formula  symmetry  system  measured  theory  remark  γ_surf [J m-2]
Mg2Cd2Se3Te  R3m  (11-20) surface, 6.5 Å film  -  HSE  -  0.37
InP  -  (1 1 0) surface plane, thickness t = 10.4 Å  surface energy 0.86 J/m² ((110) face, fracture surface energy)  GGA-PBEsol  -  0.70
RhSc4Zr  C2/m  (1 1 0) surface plane, thickness t = 12.6 Å  -  vdW-DF-cx  doubtful: it includes the strain energy of another functional's geometry  1.83
CuO4W  P21/c  (0 0 1) surface plane, thickness t = 7.9 Å  -  HSE  not the ground state  0.60
Mo2V7W2  C2/m  (0 0 1) surface plane, thickness t = 17.1 Å  -  r2SCAN+rVV10  doubtful: it includes the strain energy of another functional's geometry  3.36
Ga2LaZn5  Immm  (0 1 0) surface plane, thickness t = 14.1 Å  -  HSE12s  doubtful: it includes the strain energy of another functional's geometry  0.97
CrIr  P4/mmm  (1 0 1) surface plane, thickness t = 6.4 Å  -  vdW-DF  doubtful: it includes the strain energy of another functional's geometry  2.34
AuCl2K  C2/m  (1 0 0) surface plane, thickness t = 16.3 Å  -  r²SCAN  -  0.08
hexagonal H3LaO3  -  (0001) surface plane, thickness t = 9.5 Å  -  GGA-PBEsol  -  0.62
InPd2Pu2  P4/mbm  (1 0 1) surface plane, thickness t = 6.9 Å  -  SOGGA  not the ground state; doubtful: it includes the strain energy of another functional's geometry  1.46
CrIr2Rh  Ama2  (1 0 0) surface plane, thickness t = 8.5 Å  -  r2SCAN+rVV10  doubtful: it includes the strain energy of another functional's geometry  2.73
D019 AlTi3  -  (10-10) surface plane, thickness t = 19.7 Å  -  PET-OMAD-S (machine-learned potential)  -  2.13
AcCsSSe  R3m  (11-20) surface plane, thickness t = 8.9 Å  -  sX-LDA  doubtful: it includes the strain energy of another functional's geometry  0.59
AgCd2AlS4  I-42m  (100) surface, 11.5 Å film  -  GGA-PBEsol  -  0.67
Ge2LaNi4  I4/mcm  (1 0 1) surface plane, thickness t = 7.8 Å  -  r²SCAN  -  1.48
ZrTiGeSi3  C2  (100) surface, 6.5 Å film  -  MACE-MPA-0 (machine-learned potential)  -  1.55
CrMo2N4W  P-6m2  (11-20) surface plane, thickness t = 7.0 Å  -  DFT-LDA  doubtful: it includes the strain energy of another functional's geometry  3.06
CdO  I4/mcm  (1 1 0) surface plane, thickness t = 10.8 Å  CdO (Fm-3m): mean surface energy 0.5 J/m² (rough surface enthalpy from heat of dissolution of powder, heat of solution calorimetry)  r²SCAN  -  0.70
pseudobrookite-type O5Sc2Ti  -  (0 0 1) surface plane, thickness t = 10.0 Å  -  PBEsol+U  doubtful: it includes the strain energy of another functional's geometry  1.08
STe4Zn5  Imm2  (1 0 0) surface plane, thickness t = 8.4 Å  -  r2SCAN+SOC  doubtful: it includes the strain energy of another functional's geometry  0.31
TiRu2Pt2Al3  P4mm  (110) surface, 4.4 Å film  -  PET-OMat-S (machine-learned potential)  -  1.68
C14 TiZn2  P63/mmc  (10-10) surface plane, thickness t = 13.0 Å  -  r²SCAN  -  1.73
Al5RhRu4  P4/mmm  (1 0 1) surface plane, thickness t = 8.7 Å  -  r²SCAN  -  2.73
Ca4Pt3  R-3m  (10-11) surface plane, thickness t = 8.3 Å  -  r²SCAN  -  0.90
Al6Cu2NiPt  Cm  (0 1 0) surface plane, thickness t = 4.1 Å  -  DFT-LDA  doubtful: it includes the strain energy of another functional's geometry  1.73
BaBi2Mg2  I4/mmm  (1 0 1) surface plane, thickness t = 17.6 Å  -  revTPSS  doubtful: it includes the strain energy of another functional's geometry  0.51
ThFe2Ge2  I4/mmm  (101) surface, 11.3 Å film  -  rVV10  doubtful: it includes the strain energy of another functional's geometry  1.77
Ru2Si2Yb  I4/mmm  (1 0 0) surface plane, thickness t = 6.2 Å  -  GGA-PBEsol  -  2.27
TiCoAl  P63/mmc  (10-10) surface, 7.2 Å film  -  vdW-DF2  doubtful: it includes the strain energy of another functional's geometry  2.12
N2OZr2  C2/m  (1 1 0) surface plane, thickness t = 11.7 Å  -  r²SCAN  -  2.00
CaCd2Cs2S4  C2/m  (0 1 0) surface plane, thickness t = 8.4 Å  -  r²SCAN  -  0.54
Cs2F6Pb  P-3m1  (11-20) surface plane, thickness t = 6.4 Å  -  HSE  -  0.22